First-principles data

Task: estimate the DFT (r2SCAN) result for the (100) surface of Hf5N4 (I4/m, #87) (7.1 Å slab).
Answer: surface energy 2.3 J/m2

Task: estimate the vdW-DF3-opt2 result for the (010) surface of YTaN2O (Pmc2_1, #26) (18.4 Å slab) (remark: doubtful: it includes the strain energy of another functional's geometry).
Answer: surface energy 1.1 J/m2

Q: What does optPBE-vdW give for the (100) surface of Cs2UO4 (I4/mmm) (10.9 Å film) (remark: doubtful: it includes the strain energy of another functional's geometry)?
A: The surface energy is 0.6 J/m2.

Task: estimate the DFT (r2SCAN) result for the (11-20) surface of RbMoTeO6 (P312, #149) (8.0 Å slab).
Answer: surface energy 0.3 J/m2

Q: What does HISS give for the (010) surface of K2HgTe2 (C2/m) (14.1 Å film) (remark: doubtful: it includes the strain energy of another functional's geometry)?
A: The surface energy is 0.1 J/m2.

Task: estimate the DFT (r2SCAN) result for the (010) surface of Y6CuSe3S2 (C2/m, #12) (17.8 Å slab).
Answer: surface energy 1.0 J/m2

Task: estimate the DFT (PBEsol) result for the (110) surface of Ca5Pd4Ag (P4/mmm, #123) (7.4 Å slab).
Answer: surface energy 0.8 J/m2

Task: estimate the DFT-LDA result for the (10-10) surface of δ-Pd2Al3 (18.2 Å slab) (remark: doubtful: it includes the strain energy of another functional's geometry).
Answer: surface energy 2.1 J/m2

Task: estimate the DFT (PBEsol) result for the (010) surface of ordered Hg0.5Zn0.5S (Cm, #8) (9.8 Å slab).
Answer: surface energy 0.3 J/m2

Task: estimate the r2SCAN+D3(BJ) result for the (110) surface of Zr2Al3 (P4/m) (14.0 Å film) (remark: doubtful: it includes the strain energy of another functional's geometry).
Answer: surface energy 2.5 J/m2

Q: What does HISS give for the (100) surface of Ti4Mo (I4/m, #87) (10.7 Å slab) (remark: doubtful: it includes the strain energy of another functional's geometry)?
A: The surface energy is 2.7 J/m2.

Task: estimate the TM result for the (010) surface of Bi2S2Se (Immm, #71) (8.3 Å slab) (remark: doubtful: it includes the strain energy of another functional's geometry).
Answer: surface energy 0.3 J/m2

Q: What does MACE-MPA-0 (machine-learned potential) give for the (110) surface of MoPt (Pmma) (5.8 Å film)?
A: The surface energy is 2.5 J/m2.

Task: estimate the PET-OMat-S (machine-learned potential) result for the (100) surface of WCrB (Immm, #71) (4.6 Å slab).
Answer: surface energy 3.9 J/m2

Task: estimate the DFT-LDA result for the (100) surface of Cs2MoOCl5 (I4mm, #107) (7.2 Å slab) (remark: doubtful: it includes the strain energy of another functional's geometry).
Answer: surface energy 0.2 J/m2

Task: estimate the r2SCAN+D3(BJ)-ATM result for the (100) surface of ordered Mg0.4Zn0.6Se (I-4m2, #119) (8.1 Å slab) (remark: doubtful: it includes the strain energy of another functional's geometry).
Answer: surface energy 0.5 J/m2

Q: What does hybrid DFT (HSE06) give for the (110) surface of NbRh8 (I4/mmm, #139) (11.4 Å slab) (remark: doubtful: it includes the strain energy of another functional's geometry)?
A: The surface energy is 2.4 J/m2.

Q: What does r2SCAN+SOC give for the (001) surface of ZrTiSi (I4/mmm) (14.7 Å film)?
A: The surface energy is 1.8 J/m2.

Task: estimate the MACE-MPA-0 (machine-learned potential) result for the (110) surface of Co3Pt2Al (P4/mmm, #123) (7.6 Å slab).
Answer: surface energy 2.0 J/m2

Q: What does DFT (r2SCAN) give for the (0001) surface of Mg4NiCu2 (R-3m, #166) (21.0 Å slab)?
A: The surface energy is 0.9 J/m2.

Task: estimate the hybrid DFT (HSE06) result for the (110) surface of Y5Ru4Ni (P4/mmm, #123) (4.8 Å slab) (remark: doubtful: it includes the strain energy of another functional's geometry).
Answer: surface energy 1.4 J/m2

Q: What does r2SCAN+D3(BJ)-ATM give for the (100) surface of HfGeO4 (P4/nbm, #125) (10.2 Å slab)?
A: The surface energy is 1.3 J/m2.

Q: What does mBEEF give for the (110) surface of Ca4Mg5Sc (P4/mmm) (10.7 Å film) (remark: doubtful: it includes the strain energy of another functional's geometry)?
A: The surface energy is 0.6 J/m2.

Q: What does DFT (r2SCAN) give for the (11-20) surface of ScAu2AgGa2 (P-3m1, #164) (8.9 Å slab)?
A: The surface energy is 1.1 J/m2.